First-principles data

[r2SCAN+rVV10] vacuum-separated Hf0.5Zr0.5O2 (111) slab containing 2 cation planes and constructed from the non-centrosymmetric orthorhombic structure (space group Pca2_1), polar axis: c, ordering: alternate Hf and Zr planes, cell area: 45 Å², adsorbed per face: 4 H2O/cell, positive-to-negative face transfer: 1 H⁺/cell (remark: not checked against measurements): ⟨d(M–OH)⟩ for μ_2-OH on the P− face = 2.20 angstrom, mean net charge from Bader analysis of OH with 2 cation neighbours on the polarisation's negative face = -0.70 e, mean Bader charge of H2O bound to no cations (at the polarization's negative face) = -0.01 e, avg. H2O–cation bond length (H2O bound to 1 cation, negative polar face) = 2.39 angstrom, average Bader charge of H2O coordinated to 1 cation on the negatively polarized surface = 0.00 e
[DFT-r2SCAN] anosovite-type Ta3N5, Ga-on-Ta substitution, 8f position, CN = 6 (N), average neighbour distance 2.09 Å: unpaired-spin count for q = +1 = 1, unpaired-spin count for q = -2 = 0.0
[DFT-HSE06] tetragonal (P42/nmc) ZrO2 with Sn on 3.12% of the cation sites and uncompensated vacancies on 3.12% of the O sites, stress-free, one quasi-random Zr31SnO62 cell (remark: the same calculation in r2SCAN+rVV10 missed its lab check): mean static dielectric constant at fixed strain = 47.5, minimum principal value of the static relative permittivity tensor at fixed strain = 19.8, intermediate principal static dielectric constant (strain-clamped) = 57.0, largest principal static dielectric constant at fixed strain = 65.7
[harmonic transition-state theory on r2SCAN+rVV10//rev-vdW-DF2] the reaction TiCpCl3* + SiCl3* → TiCpCl2* + SiCl4* on Si-terminated C54-TiSi2(111) (remark: the same calculation in rev-vdW-DF2 missed its lab check on barriers; DFT didn't follow the whole path; further bonds break past the saddle): log10 k_fwd (s⁻¹ per site, unit coverages) at 200 °C = 3.9, log10 k_fwd (s⁻¹ per site, unit coverages) at 300 °C = 5.2, log10 k_fwd (s⁻¹ per site, unit coverages) at 400 °C = 6.2, log10 of the reverse rate coefficient in s⁻¹ per surface site at 300 °C, for unit coverages of the reacting species = 8.6
[detailed balance with unit sticking on optB88-vdW//rev-vdW-DF2] Al(N(CH3)2)2Br adsorbed on the Al-terminated γ-TiAl(110) surface (remark: the same calculation in rev-vdW-DF2 missed its lab check on binding energies): common logarithm of the desorption rate coefficient k_des in s⁻¹ at 200 °C = -10.2, common logarithm of the desorption rate coefficient k_des in s⁻¹ at 300 °C = -5.0, common logarithm of the desorption rate coefficient k_des in s⁻¹ at 400 °C = -1.3
[HSE06 (relaxed in HSE06)] F occupying the oxygen site in underdense a-InGaZnO4 (ρ = 4.75 g cm⁻³), O site with Zn–O = 2.06 Å and In–O = 2.07, 2.09 Å before defect formation, E_F = E_CBM, chemical potentials from ½F2 and ½O2 (remark: a learned potential made the glass; not checked against measurements; one site in one model): formation energy in charge state +1 = -0.90 eV, formation energy in charge state -1 = -1.10 eV
[HSE06 ΔSCF] SiO2/Si(111) interface, O atom (bonded to 2 Si at 1.61 to 1.64 Å with an angle of 151°; 4.1 Å from the defect's centre; 0.9 Å into the amorphous SiO2 from the interface) at a Si dangling bond (backed by three Si, a centre of the Pb family) (charge +1; 1.2 Å into the Si from the interface) in a stack (remark: atoms' shifts narrowly missed their lab check; one small model of the interface): O 1s binding energy shift relative to the average inside the defect-free amorphous SiO2 = -0.56 eV
[r2SCAN-D4//ωB97X-D3(BJ)] the gas-phase dissociative ionization e⁻ + SnH(vinyl) → SnH⁺ + C2H3 + 2 e⁻ (remark: not checked against measurements): 0 K thermochemical threshold energy = 9.99 eV
[DFT-HSE06] 4H-SiC [P63mc], Os on Si's site, in its lowest form at each charge (remark: not checked against measurements): relaxation volume at charge +1, Fermi level at the top of the valence band = 5.5 Å^3, trace of the relaxation volume tensor for q = +1, E_F at the CBM = 5.9 Å^3, dE_f/dε_∥ ((001) biaxial strain, tension positive, charge state +1, E_F = E_VBM) = -192 meV/%, rate of change of the formation energy with uniaxial-stress tensile strain along [100], q = +1, Fermi energy at the valence band edge, lowest value over orientations = -81 meV/%, max. dE_f/dε over orientations (uniaxial stress ∥ [100], tensile ε > 0, q = +1, E_F = E_VBM) = -67 meV/%
[transition-state theory on HSE06-D3(BJ)//r2SCAN+rVV10] OH-terminated amorphous HfO2 (6.7 OH nm⁻²), reaction GeH4 → GeH3* + H*, 1.19 nm² periodic slab, gas held at 10 Pa (remark: r2SCAN+rVV10 missed its lab check on sticking probabilities; one patch of a glass that a learned potential made; with estimated vibrations): log10 of the first-order rate constant for reaction of the adsorbed species, in s⁻¹, at 250 °C = -2.6
[r2SCAN+rVV10] HBr on beta-Si3N4 (0001) having 6.0 NH2/nm² plus 6.0 NH/nm², associative (non-dissociative) adsorption at 0.67 nm⁻² (remark: not checked against measurements; at best metastable, as a reacted form is lower in r2SCAN+rVV10): adsorption energy, negative when adsorption is favourable = -0.19 eV
[r2SCAN + SOC] L21 Cu2TiAl (remark: not checked against measurements): combined area of the spin-up and spin-down Fermi surfaces = 26.6 Å⁻², Fermi velocity averaged over the Fermi surface = 5.52 ×10⁵ m/s, electronic density of states at the Fermi energy, N(E_F) = 0.402 states/(eV atom)
[transition-state theory on rev-vdW-DF2 on r2SCAN+rVV10 geometries] hydrogenated amorphous silicon, with 10% H (modelled as H12Si108), one H2 molecule (remark: not checked against measurements; a learned potential made the glass; for the intact gas, which may also react with the glass; uncertain by an order of magnitude or more; a real film may be far more permeable; in some cells the gas only turns or shifts at the saddle, or the barrier is only a lower bound for its path): log₁₀[P/(mol m⁻¹ s⁻¹ Pa⁻¹)] for the dilute gas at 25 °C, 5-cell median = -35.6, log₁₀[P/(mol m⁻¹ s⁻¹ Pa⁻¹)] for the dilute gas at 200 °C, 5-cell median = -27.1, log₁₀[P/(mol m⁻¹ s⁻¹ Pa⁻¹)] for the dilute gas at 400 °C, 5-cell median = -22.8
[harmonic transition-state theory on RPBE//rev-vdW-DF2] CH3N(CH)CH3* dissociation to N(CH3)2* + CH* on Al3Ti(110)-Al: log10 of the rate constant of the forward reaction in s⁻¹ at 200 °C = 8.1, log10 of the rate constant of the forward reaction in s⁻¹ at 300 °C = 9.1, log10 of the rate constant of the forward reaction in s⁻¹ at 400 °C = 9.8, log10 of the reverse rate coefficient in s⁻¹ per surface site at 300 °C, for unit coverages of the reacting species = 1.5
[DFT-HSE06] C [Fd-3m], Cu on C's site, charge -2, spin 1/2, about Cs symmetry, nucleus: C with 3 C at 1.49 to 1.50 Å and 1 Cu at 1.79 Å, 1.79 Å from the atom with the most spin: A(¹³C) principal value (smallest in magnitude) = 57.9 MHz, A(¹³C) principal value (second largest in magnitude) = 57.9 MHz, largest-magnitude principal component of the carbon-13 HFC tensor = 161 MHz, core polarisation term of the ¹³C isotropic HFCC = -40.2 MHz
[ωB97M-V//ωB97X-D3(BJ)] dissociative electron attachment to gas-phase Zn(NH2) giving NH2⁻ and Zn (remark: not checked against measurements): 0 K thermochemical threshold energy = 0.34 eV
[r2SCAN+rVV10] α-cristobalite SiO2(101) (4.9 single silanols per nm²) with adsorbed HF, associative (non-dissociative) adsorption at 0.61 nm⁻² (remark: this method missed its lab check): adsorption energy, negative when adsorption is favourable = -0.72 eV
[DFT-r2SCAN] B-substituted β-Ga2O3 (C2/m, B on Ga sites, B/(B+Ga) = 8.33 at.%, 3.2×10²¹ cm⁻³), periodic array of neutral dopants, site beside 4 O, at the undoped r2SCAN lattice, site symmetry m (remark: not checked against measurements): average first-shell distance around boron = 1.714 angstrom, distance from B to its closest neighboring atom = 1.374 angstrom, longest first-neighbour distance around the boron atom = 2.638 angstrom, B displacement from the substitutional site = 0.55 angstrom, mean bond distance between the atom to be replaced and its first neighbours in the perfect host crystal = 1.847 angstrom
[DFT-r2SCAN] ZnO (P63mc) with Zr on 2.08% of the Zn sites (8.8×10²⁰ cm⁻³), periodic array of neutral dopants, at the undoped r2SCAN lattice, no spin-orbit coupling (remark: not checked against measurements): host-core-aligned shift of the valence band maximum (VBM) with doping = -0.010 eV, VBM spectral weight = 87 %, atom-projected weight of Zr at the valence band edge E_V = 0.1 %, host-core-aligned shift of the conduction band minimum (CBM) with doping = -0.031 eV, Bloch character retained by the conduction band edge = 98 %, fraction of the conduction band edge state on zirconium = 0.8 %
[rev-vdW-DF2] CCHCHCCHC* → CCHCHC* + CHC* on Rh(111) precovered with 4.0 N atoms/nm², 1.01 nm² of surface per periodic cell: stretched C–C distance of the dissociating bond in the transition state = 2.10 angstrom, TS imaginary mode frequency with a frozen slab (absolute value) = 347 cm^-1, q_Bader(ads) at the TS = -0.73 e, ΔZPE‡ (forward) = -0.10 eV
[HSE06+rVV10 on r2SCAN+rVV10 geometries] one chromium atom on an unsupported 1H-WS2 monolayer with two neighbouring columns of sulfur removed (remark: the same calculation in r2SCAN+rVV10 missed its lab check): depth of the deepest binding site below the free-atom energy (positive if bound) = 2.94 eV, relative energy of the deepest site (zero: adatom on pristine sheet) = -2.11 eV
[B2GP-PLYP-D3(BJ)//ωB97X-D3(BJ)] BBrI + I⁺ + 2e⁻ channel in the electron ionization of gas-phase BBrI2 (remark: not checked against measurements): 0 K thermochemical threshold energy = 13.63 eV
[r2SCAN+rVV10] a free-standing (0001) film of 10 cation layers cut from layered hexagonal (P63/mmc) ZnO, indexed on a 3.4 × 3.4 × 4.4 Å cell, bare (remark: not checked against measurements): in-plane surface stress τ in the direction of the 3.42 Å cell vector (positive in tension) = 2.72 N/m, surface stress f_⊥ (perpendicular to the 3.42 Å cell edge, positive for tension) = 2.69 N/m, shear surface stress along the 3.42 Å cell edge (absolute value) = 0.01 N/m
[optB88-vdW//rev-vdW-DF2] reaction Hf(N(CH3)2)2* → Hf(CH3NCH2)(N(CH3)2)* + H* on Hf/N-terminated HfN(100) (remark: the same calculation in rev-vdW-DF2 missed its lab check; the program warned about an electronic state; the barrier may be too low, as DFT didn't follow the whole path): activation barrier relative to the adsorbed reactant = 0.64 eV
[r2SCAN+rVV10] BuNH2 adsorbed on hydroxylated α-Al2O3(0001), with 15.3 bridging OH per nm², coverage 0.73 per nm², intact (remark: not checked against measurements): adsorption energy, negative when adsorption is favourable = -0.77 eV
[DFT-r2SCAN] Ni2Ga3 [P-3m1] (remark: not checked against measurements): Ni s contribution to the projected density of states at the Fermi level = 2 %, Ni p-orbital share of the PDOS at E_F = 3 %, percentage Ni d character of the projected density of states at the Fermi level = 50 %, Ga s contribution to the projected density of states at the Fermi level = 7 %, Ga p-orbital share of the PDOS at E_F = 39 %, percentage Ga d character of the projected density of states at the Fermi level = 1 %
[DFT-r2SCAN] P21/c-ZrO2, polar-phase (001) in-plane lattice, ε_∥ = 0%, this phase in its lowest-energy epitaxial orientation (remark: not checked against measurements): relative energy with respect to the ferroelectric Pca2_1 film = -43.7 meV per formula unit
[LAK + Landauer transport] Ta at the (10-13)[1-210] symmetric tilt grain boundary in hcp Ru, substituting for Ru, 2.25 solute atoms per nm² (remark: the same calculation in r2SCAN missed its lab check on pure metals' clean boundaries; may not be converged): change in specific resistance relative to the clean grain boundary = 0.112 fΩ m², resistance–area product (RA) = 0.430 fΩ m², average probability of electron reflection = 43.1 %, Landauer conductance per unit area = 1.003 ×10¹⁵ S/m²
[ωB97M-V/SMD//B3LYP-D4] the second intermediate in the aqueous cleavage of the Si-N bond of Si(OSiH3)2(OH)-NHSiH3 (a cluster model of silicon oxynitride) by water (helped by H3PO4), 3 further explicit waters, etchant at 1 mol/L, associative path; at this point: adduct: WBI of the Si–N bond to the leaving group = 0.39, partial charge on the central Si from IAO population analysis = 1.84 e, leaving N atom charge (IAO) = -0.93 e
[PBEsol on r2SCAN geometries] Mo2N [I41/amd], Si-on-Mo substitution, chemical potentials bounded by the elemental phases or spontaneous vacancy formation, competing compounds not considered (remark: not checked against measurements; the host's order may not be its lowest; the perfect host can distort, which makes this less sure; may not be converged with the cell's size): solution energy of Si under Mo-rich conditions, relative to bulk Si = 0.13 eV, solution energy of Si under N-rich conditions, relative to bulk Si = -0.16 eV
[ωB97M-V/SMD//B3LYP-D4 with 12 explicit outer waters] aqueous [Fe(C6H5O2)(H2O)4]²⁺, octahedral, sextet, ligand bound by 1 phenolic O and 1 phenolic OH, protonated at coordinated phenolic O; ligand, in any protonation state: catecholate (remark: a ligand is largely a radical, so the oxidation state is only formal): summed IAO partial charge of the outer waters = 0.63 e
[DFT-r2SCAN] amorphous Ga-Zn oxide (Ga:Zn = 1:1), O atom (bonded to 2 Ga and 1 Zn; 2.81 Å from the defect) at interstitial H (charge -1; as H on metal; nearest metals Zn at 1.6 Å, Ga at 2.2 Å, Ga at 2.4 Å, Ga at 2.9 Å and Ga at 3.0 Å) (remark: such values missed their lab check; a learned potential made the glass; usually not the lowest form at this charge): ¹⁷O quadrupole coupling constant (C_Q) = 4.95 MHz, η (EFG) = 0.36